Simulation summary

When the recoil ejection of Cl from the surface of initially clean Mo(110) surface with Cl at a coverage of 4.8 × 10¹⁴ cm⁻² (PKA: Cl with 3 Cl–Mo bonds to the surface, depth from topmost atom: 0.01 Å, direction: outward normal, cell: 0.84 nm², temperature: 0 K) is calculated with PBEsol on r2SCAN geometries (remark: the same calculation in r2SCAN missed its lab check on differences between elements' cohesive energies), the neutral Cl removal energy at frozen geometry is 4.80 eV.
When an ordered monolayer of the thiol C6H5F9S (R-SH → RS* + H*, R = 1H,1H,2H,2H-perfluorohexyl, H* on a surface anion) on bare wurtzite ZnO(10-10) is calculated with optB88-vdW on rev-vdW-DF2 geometries (remark: this kind of calculation missed its lab check), the most stable coverage by energy per molecule (among 1.99, 2.39 and 2.98) is 1.99 molecules/nm².
When GaAlAs2 (P-4m2) with Zn on 12.5% of the Al sites (1.4×10²¹ cm⁻³) (ordered alloy, periodic array of neutral dopants, at the undoped r2SCAN lattice) is calculated with DFT-r2SCAN (remark: not checked against measurements), the average relative lattice constant change expected on relaxing the supercell is -0.056 %, the relative c-axis expansion expected on cell optimization is -0.017 %, the stress-free strain perpendicular to c is -0.076 %, the relative change in lattice parameter per unit dopant concentration is -0.41 Å3 and the calculated ΔEg from dopant-induced strain only is 0.004 eV.
We ran TASK on interstitial H at the interfaces of Si₃N₄ on both polar surfaces of GaN (defect 3.7 Å deep in GaN from interface 1, gallium face (0001) in contact with Si₃N₄, attached to 1 N when its charge is +1 and 2 Ga when it is -1) (remark: one site in one model; its depth differs with its charge; the same calculation in HSE06 missed its lab check) and found that its (+1/-1) charge transition level above the VBM of GaN is 2.39 eV.